Calculated properties

Calculations on gaseous AsH2(hmds) (name: (bis(trimethylsilyl)amino)arsine) with ωB97X-D3(BJ) yield a Hirshfeld charge on the As atom of 0.20 e, a Hirshfeld charge on each lone H on the central As of -0.02 e and a Hirshfeld charge on the bis(trimethylsilyl)amido ligand of -0.16 e.